Formula & Symmetry & System & Method & Remark & Result \\
\hline
tetragonal (P42/nmc) Hf0.5Zr0.5O2 with Ge on 6.25% of the cation sites and Ce on 6.25% of the cation sites & - & stress-free, one quasi-random Hf14Zr14Ge2Ce2O64 cell & r2SCAN+rVV10 & - & density 8.128 g/cc; effective polar vibrational mode frequency 249 cm^-1 \\
Pr-substituted polar orthorhombic ZrO$_{2}$ with Pr on 12.5% of cation sites and 3.12% of the O sites vacant to compensate it & - & stress-free, one quasi-random Zr28Pr4O62 cell & r2SCAN+rVV10 & the polar phase is strongly distorted & density 6.093 g/cc; effective polar vibrational mode frequency 263 cm^-1 \\
titanium disilicide & Fddd, no. 70 & randomly distributed substitutional W on Ti sites, 2.9 per 100 lattice sites, or 9% of the Ti sites & PBEsol & - & density 4.67 g/cc; volume dilatation referred to a perfect lattice of as many sites (uncertain by no less than 0.5 percentage points) -0.4 % \\
cobalt disilicide & Fm$\bar{3}$m, no. 225 & randomly distributed substitutional Co on Si sites, 5.8 per 100 lattice sites, or 9% of the Si sites, begun with parallel moments & PBEsol & - & density 5.37 g/cc; volume dilatation referred to a perfect lattice of as many sites (uncertain by no less than 0.5 percentage points) -0.7 % \\
IrAl & Pm-3m & randomly placed Ti atoms on Al sites, 11.8 per 100 lattice sites, or 24% of the Al sites & PBEsol & a cell changed shape, which a film might not allow & density 13.5 g/cc; volume dilatation referred to a perfect lattice of as many sites (uncertain by no less than 0.5 percentage points) 2.9 % \\
La$_{2}$Hf$_{2}$O$_{7}$ glass & - & over 5 cells of 110 atoms & r2SCAN+rVV10 & a learned potential made the glass & density 7.75 g/cm³ \\
ruthenium aluminide & Pm$\bar{3}$m, no. 221 & randomly distributed substitutional P on Al sites, 6.1 per 100 lattice sites, or 12% of the Al sites & PBEsol & - & density 8.20 g/cc; volume dilatation referred to a perfect lattice of as many sites (uncertain by no less than 0.5 percentage points) -1.3 % \\
nickel disilicide & Fm$\bar{3}$m, no. 225 & randomly distributed substitutional Co on Ni sites, 2.9 per 100 lattice sites, or 9% of the Ni sites & PBEsol & - & density 4.90 g/cc; volume dilatation referred to a perfect lattice of as many sites (uncertain by no less than 0.5 percentage points) -0.6 % \\
solid Ti2(C11H17)2F6 (C11H17 has SMILES CCc1c(C)c(C)[c-](C)c1C) & - & molecular crystal, space group P21/c, 8 formula units per primitive cell & rev-vdW-DF2 & - & density 1.467 g/cc; length of the crystallographic unique axis 17.095 angstrom \\
copper dialuminide & I4/mcm, no. 140 & randomly distributed substitutional Nb on Al sites, 2.9 per 100 lattice sites, or 4% of the Al sites & PBEsol & many defects may have changed form on relaxing & density 4.71 g/cc; volume dilatation referred to a perfect lattice of as many sites (uncertain by no less than 0.5 percentage points) 0.0 % \\
Rh & Fm-3m & randomly placed Nb atoms on Rh sites, 2.9 per 100 lattice sites & PBEsol & - & density 12.6 g/cc; volume dilatation referred to a perfect lattice of as many sites (uncertain by no less than 0.5 percentage points) 0.9 % \\
crystalline BiBr$_{3}$ & - & layered structure, space group C2/m, 2 formula units per primitive cell & rev-vdW-DF2 & - & density 5.225 g/cc; length of the crystallographic unique axis 12.389 angstrom; wavenumber of the softest optical mode at Γ 32 cm^-1 \\
molybdenum & Im$\bar{3}$m, no. 229 & randomly distributed substitutional Ir on Mo sites, 12.0 per 100 lattice sites & PBEsol & - & density 11.8 g/cc; volume dilatation referred to a perfect lattice of as many sites (uncertain by no less than 0.5 percentage points) -0.7 % \\
Ta & Im-3m & randomly placed Ge atoms on Ta sites, 6.0 per 100 lattice sites & PBEsol & - & density 16.7 g/cc; volume dilatation referred to a perfect lattice of as many sites (uncertain by no less than 0.5 percentage points) -0.9 % \\
tetragonal polymorph of HfO$_{2}$ (P42/nmc) with 3.12% of its cation sites taken by La and 3.12% by P & - & stress-free, one quasi-random Hf30LaPO64 cell & r2SCAN+rVV10 & the tetragonal cell is distorted, and is tetragonal only on average & density 10.173 g/cc; effective polar vibrational mode frequency 207 cm^-1 \\
wurtzite polymorph of Al$_{0.67}$Sc$_{0.33}$N with As substituting for 8.33 of every 100 anions & - & stress-free, one quasi-random Al32Sc16N44As4 cell & r2SCAN+rVV10 & - & density 3.531 g/cc; effective polar phonon wavenumber perpendicular to c 557 cm^-1; effective polar phonon frequency along c 471 cm^-1 \\
platinum dialuminide & Fm$\bar{3}$m, no. 225 & site-exchange disorder, long-range order parameter 0.74, where 1 is ordered and 0 random & PBEsol & - & density 7.94 g/cc; volume dilatation referred to a perfect lattice of as many sites (uncertain by no less than 0.5 percentage points) 1.7 % \\